Compound; Space group; System; Theory; Remark; Result
GaHBr; C2/m; -; r²SCAN; without LO-TO splitting; highest optical phonon frequency at Γ 4392 cm^-1
ordered Sc0.75Al0.25N; Pm-3m; external pressure of 15 GPa; QSGW; -; calculated band gap 1.36 eV
LaPdSb; F-43m; -; PET-OMAD-S (machine-learned potential); -; volume 25.8 A^3/atom
Zr3TiP2Se4; Pm; -; optB88-vdW; doubtful: it includes the strain energy of another functional's geometry; ΔEf -1.35 eV/atom
NbVRuC; P-6m2; -; PBEsol; -; "lowest zone-centre optic mode frequency (negative when imaginary) 51.64 cm^-1; phonon-induced electrical resistivity parallel to the basal plane at room temperature 37.08 μΩ cm; phonon-limited electrical resistivity ρc at room temperature 89.25 μΩ cm; dimensionless electron–phonon coupling λel-ph 0.849; electron mean free path at room temperature 2.314 nm"
SrPdCuGe2; I-4m2; -; r²SCAN; -; (ρλ)_c 10.88 10⁻¹⁶ Ω m²
CoIrGe2; Pmn21; -; optB88-vdW; -; volume 15.2 A^3/atom
Ta2AgPdAl2; C2/m; -; r²SCAN; -; average Ag-site bond length (6 nearest neighbors) 2.570 Å
Ti2Mn3Fe; R-3m; -; PBEsol; -; lowest zone-centre optic mode frequency (negative when imaginary) 184.3 cm^-1
ScZr4; I4/m; -; TM; -; ΔEf 0.04 eV/atom
Ga2Al; C2/m; -; HSE06; -; volume 17.5 A^3/atom
Ru5Si; Cmmm; -; r²SCAN; -; ΔEf 0.00 eV/atom